Computed values

crystal; symmetry; system; functional; remark; apparent carrier concentration from the magnitude of the mean Hall coefficient at 295 K [×10²² cm⁻³]; μH(295 K) per nm of mean free path [cm²/(V s)]
Zr₅Al₄ intermetallic; P6₃/mcm; r2SCAN structure; LAK + Boltzmann transport with a constant mean free path; "the same calculation in r2SCAN missed its lab check; so anisotropic that a polycrystal's value can lie far from the mean"; 1.81; 1.75
LaIr2; Fd-3m; r2SCAN structure; PBEsol + Boltzmann transport with a constant mean free path; the same calculation in r2SCAN missed its lab check; 2.16; 0.942
Zr₅SiSb₃; P6₃/mcm; r2SCAN structure; PBEsol + Boltzmann transport with a constant mean free path; the same calculation in r2SCAN missed its lab check; 0.464; 4.55
L10 PtZn; -; r2SCAN structure; r²SCAN + Boltzmann transport with a constant mean free path; this method missed its lab check; 5.35; 1.09
AuAl; P21/m; r2SCAN structure, axes b < a < c; PBEsol + Boltzmann transport with a constant mean free path; "the same calculation in r2SCAN missed its lab check; so anisotropic that a polycrystal's value can lie far from the mean"; 11.6; 0.408
CaPtSb (calcium platinum antimonide); Pnma; r2SCAN structure, axes b < a < c; HSE06 + Boltzmann transport with a constant mean free path; "the same calculation in r2SCAN missed its lab check; so anisotropic that a polycrystal's value can lie far from the mean"; 2.57; 1.28
HfReSi; P-62m; r2SCAN structure; r²SCAN + Boltzmann transport with a constant mean free path; "this method missed its lab check; so anisotropic that a polycrystal's value can lie far from the mean"; 0.343; 5.02
Hf₂Ga₃ intermetallic; Fdd2; r2SCAN structure, axes c < a < b; LAK + Boltzmann transport with a constant mean free path; the same calculation in r2SCAN missed its lab check; 1.52; 2.22
CaAuIn intermetallic; Pnma; r2SCAN structure, axes b < a < c; r²SCAN + spin-orbit coupling + Boltzmann transport with a constant mean free path; the same calculation in r2SCAN missed its lab check; 1.49; 1.82
Bi2Te3-type In₂Te₃; -; r2SCAN structure; r²SCAN + spin-orbit coupling + Boltzmann transport with a constant mean free path; "the same calculation in r2SCAN missed its lab check; without dispersion, so weakly bound layers or chains may lie too far apart; so anisotropic that a polycrystal's value can lie far from the mean"; 0.747; 1.46
MgAg₂Zn intermetallic; Fm3̄m; r2SCAN structure; r²SCAN + spin-orbit coupling + Boltzmann transport with a constant mean free path; the same calculation in r2SCAN missed its lab check; 11.5; 0.615
NiAs-type PtBi; P6₃/mmc; r2SCAN structure; PBEsol + Boltzmann transport with a constant mean free path; the same calculation in r2SCAN missed its lab check; 4.92; 1.29
CaCu5; P6/mmm; r2SCAN structure; HSE06 + Boltzmann transport with a constant mean free path; the same calculation in r2SCAN missed its lab check; 4.05; 1.60
NiTe (nickel telluride); R3̄m; r2SCAN structure; LAK + Boltzmann transport with a constant mean free path; "the same calculation in r2SCAN missed its lab check; without dispersion, so weakly bound layers or chains may lie too far apart"; 3.10; 1.72
B2 ScAg; Pm-3m; r2SCAN structure; r²SCAN + Boltzmann transport with a constant mean free path; this method missed its lab check; 11.9; 0.532
monoclinic Nb₆C₅; -; r2SCAN structure, axes c < a < b; PBEsol + Boltzmann transport with a constant mean free path; the same calculation in r2SCAN missed its lab check; 2.59; 1.49
CsCl-type CuBe; -; r2SCAN structure; LAK + Boltzmann transport with a constant mean free path; the same calculation in r2SCAN missed its lab check; 13.6; 0.723
SrIrIn₄ intermetallic; Pmma; r2SCAN structure, axes b < c < a; HSE06 + Boltzmann transport with a constant mean free path; the same calculation in r2SCAN missed its lab check; 0.818; 2.52
Mg3Sn; P63/mmc; r2SCAN structure; r²SCAN + Boltzmann transport with a constant mean free path; "this method missed its lab check; the bands' parts of the mean Hall coefficient nearly cancel, so unequal scattering could change even its sign"; 3.79; 1.43
fluorite-type PtGa2; Fm-3m; r2SCAN structure; PBEsol + Boltzmann transport with a constant mean free path; the same calculation in r2SCAN missed its lab check; 12.2; 0.631
Mg2Rh5GeB2; P4/mbm; r2SCAN structure; HSE06 + Boltzmann transport with a constant mean free path; the same calculation in r2SCAN missed its lab check; 0.510; 4.15
Zr3Rh5; Cmcm; r2SCAN structure, axes b < c < a; PBEsol + Boltzmann transport with a constant mean free path; the same calculation in r2SCAN missed its lab check; 13.5; 0.183
Rh2B; Pnma; r2SCAN structure, axes b < a < c; LAK + Boltzmann transport with a constant mean free path; the same calculation in r2SCAN missed its lab check; 13.0; 0.391
Ni3Bi2S2; C2/m; r2SCAN structure, axes c < b < a; LAK + Boltzmann transport with a constant mean free path; the same calculation in r2SCAN missed its lab check; 3.51; 0.820
Sr4In2N; I41/amd; r2SCAN structure; PBEsol + Boltzmann transport with a constant mean free path; "the same calculation in r2SCAN missed its lab check; so anisotropic that a polycrystal's value can lie far from the mean"; 0.368; 4.29
rock-salt NbC; Fm-3m; r2SCAN structure; LAK + Boltzmann transport with a constant mean free path; the same calculation in r2SCAN missed its lab check; 6.69; 1.30
V₂IrB₂ (vanadium iridium boride); Pnnm; r2SCAN structure, axes c < a < b; r²SCAN + spin-orbit coupling + Boltzmann transport with a constant mean free path; "the same calculation in r2SCAN missed its lab check; so anisotropic that a polycrystal's value can lie far from the mean"; 24.5; 0.169
La2Zn3Ge6; Cmcm; r2SCAN structure, axes c < a < b; r²SCAN + Boltzmann transport with a constant mean free path; "this method missed its lab check; the bands' parts of the mean Hall coefficient nearly cancel, so unequal scattering could change even its sign; so anisotropic that a polycrystal's value can lie far from the mean"; 0.674; 2.20
Ti3AuH3; Pm-3n; r2SCAN structure; r²SCAN + spin-orbit coupling + Boltzmann transport with a constant mean free path; the same calculation in r2SCAN missed its lab check; 1.53; 2.33
LaRhIn₅ intermetallic; P4/mmm; r2SCAN structure; r²SCAN + Boltzmann transport with a constant mean free path; "this method missed its lab check; the bands' parts of the mean Hall coefficient nearly cancel, so unequal scattering could change even its sign"; 11.4; 0.299
ScPdSi (scandium palladium silicide); Pnma; r2SCAN structure, axes b < a < c; r²SCAN + spin-orbit coupling + Boltzmann transport with a constant mean free path; "the same calculation in r2SCAN missed its lab check; so anisotropic that a polycrystal's value can lie far from the mean"; 2.63; 1.30
In3S4; Fd-3m; r2SCAN structure; r²SCAN + Boltzmann transport with a constant mean free path; this method missed its lab check; 0.697; 3.76